{"compound": "C₈H₂₄FeN₂Se₁₀Sn₄", "space_group": "#82", "method": "r2SCAN+rVV10", "elastic tensor component C11 [GPa]": 23.9, "elastic tensor component C12 [GPa]": 7.0, "elastic tensor component C13 [GPa]": 12.5, "elastic tensor component C33 [GPa]": 19.9, "elastic tensor component C44 [GPa]": 10.9, "elastic tensor component C66 [GPa]": 7.3}
{"compound": "MgZr₂In₃", "space_group": "#65", "method": "r2SCAN", "elastic tensor component C11 [GPa]": 148, "elastic tensor component C12 [GPa]": 53.0, "elastic tensor component C13 [GPa]": 73.4, "elastic tensor component C22 [GPa]": 159, "elastic tensor component C23 [GPa]": 46.1, "elastic tensor component C33 [GPa]": 130}
{"compound": "Sc₂Rh₃Ir₃B₄", "space_group": "#10", "method": "r2SCAN", "elastic tensor component C46 [GPa]": -1.6}
{"compound": "Sr₄CoTaO₈", "space_group": "#65", "method": "r2SCAN+U", "elastic tensor component C11 [GPa]": 261, "elastic tensor component C12 [GPa]": 78.4, "elastic tensor component C13 [GPa]": 93.1, "elastic tensor component C22 [GPa]": 256, "elastic tensor component C23 [GPa]": 74.9, "elastic tensor component C33 [GPa]": 263}
{"compound": "BaCu₂F₆", "space_group": "#11", "method": "r2SCAN", "elastic tensor component C11 [GPa]": 72.0, "elastic tensor component C12 [GPa]": 34.7, "elastic tensor component C13 [GPa]": 41.9, "elastic tensor component C22 [GPa]": 79.1, "elastic tensor component C23 [GPa]": 39.7, "elastic tensor component C33 [GPa]": 68.0}
{"compound": "Zr₂CSb", "space_group": "#194", "method": "r2SCAN", "elastic tensor component C11 [GPa]": 186, "elastic tensor component C12 [GPa]": 127, "elastic tensor component C13 [GPa]": 106, "elastic tensor component C33 [GPa]": 243, "elastic tensor component C44 [GPa]": 107}
{"compound": "Sc₂WRu₃", "space_group": "#164", "method": "r2SCAN", "elastic tensor component C11 [GPa]": 344, "elastic tensor component C12 [GPa]": 141, "elastic tensor component C13 [GPa]": 149, "elastic tensor component C33 [GPa]": 317, "elastic tensor component C44 [GPa]": 119, "elastic tensor component C14 [GPa]": -23.2}
{"compound": "C12H13NO4", "space_group": "P-1", "method": "r2SCAN+rVV10", "elastic tensor component C11 [GPa]": 32.4, "elastic tensor component C12 [GPa]": 10.5, "elastic tensor component C13 [GPa]": 12.7, "elastic tensor component C22 [GPa]": 13.7, "elastic tensor component C23 [GPa]": 9.8, "elastic tensor component C33 [GPa]": 14.0}
{"compound": "Sr₆As₃P", "space_group": "#14", "method": "r2SCAN+rVV10", "elastic tensor component C46 [GPa]": -0.3}
{"compound": "Y₈Ge₅Se", "space_group": "#82", "method": "r2SCAN", "elastic tensor component C16 [GPa]": -3.9}
{"compound": "Ti₆Ga₂O", "space_group": "#225", "method": "r2SCAN", "elastic tensor component C11 [GPa]": 184, "elastic tensor component C12 [GPa]": 127, "elastic tensor component C44 [GPa]": 99.9}
{"compound": "KAlSb₄", "space_group": "#62", "method": "r2SCAN+rVV10", "elastic tensor component C11 [GPa]": 37.1, "elastic tensor component C12 [GPa]": 17.9, "elastic tensor component C13 [GPa]": 13.5, "elastic tensor component C22 [GPa]": 74.1, "elastic tensor component C23 [GPa]": 12.1, "elastic tensor component C33 [GPa]": 44.3}
{"compound": "Ti₃V₃Au₂", "space_group": "#155", "method": "r2SCAN", "elastic tensor component C11 [GPa]": 261, "elastic tensor component C12 [GPa]": 92.1, "elastic tensor component C13 [GPa]": 86.9, "elastic tensor component C33 [GPa]": 257, "elastic tensor component C44 [GPa]": 89.1, "elastic tensor component C14 [GPa]": 14.2}
{"compound": "Mg2FeF6", "space_group": "P42/mnm", "method": "r2SCAN+U", "elastic tensor component C11 [GPa]": 139, "elastic tensor component C12 [GPa]": 98.4, "elastic tensor component C13 [GPa]": 75.6, "elastic tensor component C33 [GPa]": 190, "elastic tensor component C44 [GPa]": 43.7, "elastic tensor component C66 [GPa]": 95.5}
{"compound": "Ag₂SnAsSe₄", "space_group": "#1", "method": "r2SCAN", "elastic tensor component C24 [GPa]": 4.5, "elastic tensor component C25 [GPa]": -0.3, "elastic tensor component C26 [GPa]": 5.0, "elastic tensor component C34 [GPa]": 0.8, "elastic tensor component C35 [GPa]": -4.9, "elastic tensor component C36 [GPa]": 1.6}
{"compound": "NbVS₂", "space_group": "#62", "method": "r2SCAN", "elastic tensor component C11 [GPa]": 176, "elastic tensor component C12 [GPa]": 46.6, "elastic tensor component C13 [GPa]": 43.9, "elastic tensor component C22 [GPa]": 211, "elastic tensor component C23 [GPa]": 34.5, "elastic tensor component C33 [GPa]": 174}
{"compound": "SiN2", "space_group": "Pa-3", "method": "r2SCAN", "elastic tensor component C11 [GPa]": 774, "elastic tensor component C12 [GPa]": 140, "elastic tensor component C44 [GPa]": 408}
{"compound": "SrRh₂B₂", "space_group": "#70", "method": "r2SCAN", "elastic tensor component C44 [GPa]": 67.8, "elastic tensor component C55 [GPa]": 76.7, "elastic tensor component C66 [GPa]": 72.3}
{"compound": "La4GaC", "space_group": "Cmc21", "method": "r2SCAN", "elastic tensor component C44 [GPa]": 3.3, "elastic tensor component C55 [GPa]": 27.7, "elastic tensor component C66 [GPa]": 28.6}
{"compound": "Zr₃TiIn₂", "space_group": "#65", "method": "r2SCAN", "elastic tensor component C44 [GPa]": 69.2, "elastic tensor component C55 [GPa]": 82.3, "elastic tensor component C66 [GPa]": 55.2}
{"compound": "CdP₄O₁₁", "space_group": "#2", "method": "r2SCAN", "elastic tensor component C24 [GPa]": 2.7, "elastic tensor component C25 [GPa]": 3.4, "elastic tensor component C26 [GPa]": -2.5, "elastic tensor component C34 [GPa]": 6.8, "elastic tensor component C35 [GPa]": 7.8, "elastic tensor component C36 [GPa]": 2.1}
{"compound": "GdPd₂Si", "space_group": "#62", "method": "r2SCAN", "elastic tensor component C44 [GPa]": 38.8, "elastic tensor component C55 [GPa]": 62.2, "elastic tensor component C66 [GPa]": 45.0}
{"compound": "Mg₆Se₅S", "space_group": "#12", "method": "r2SCAN", "elastic tensor component C11 [GPa]": 133, "elastic tensor component C12 [GPa]": 36.4, "elastic tensor component C13 [GPa]": 34.6, "elastic tensor component C22 [GPa]": 133, "elastic tensor component C23 [GPa]": 34.6, "elastic tensor component C33 [GPa]": 135}
{"compound": "InGaBi", "space_group": "#11", "method": "r2SCAN+rVV10", "elastic tensor component C46 [GPa]": -5.2}